When orthorhombic Sc2Zr3Al3 (space group Amm2, No. 38) is calculated with DFT (PBE), the crystal density is 4.437 g/cm³, the ⟨dNN⟩ is 2.992 Å, the cell length a is 4.984 Å, the cell parameter along the b axis is 6.110 Å, the lattice parameter c is 10.93 Å and the average distance from the Sc site to its 12 nearest neighbors is 3.097 Å.

When cubic NbW7 (space group Im-3m, No. 229) is calculated with DFT (PBE), the crystal density is 17.58 g/cm³, the ⟨dNN⟩ is 2.766 Å, the cell length a is 6.388 Å and the average distance from the W site to its 8 nearest neighbors is 2.766 Å.

We ran DFT (r2SCAN) on cubic Cu3Sb2P4 (space group P-43m, No. 215) and found that its crystal density is 4.870 g/cm³, its ⟨dNN⟩ is 2.491 Å, its cell length a is 5.752 Å and its average distance from the Cu site to its 4 nearest neighbors is 2.491 Å.

We ran DFT (r2SCAN) on monoclinic GaAl3N4 (space group Cm, No. 8) (Cm site ordering, fraction of unlike pairs = 46%) and found that its crystal density is 4.030 g/cm³, its ⟨dNN⟩ is 1.893 Å, its cell length a is 10.08 Å, its cell parameter along the b axis is 6.249 Å, its lattice parameter c is 7.393 Å and its conventional unit cell angle β is 133.0 deg.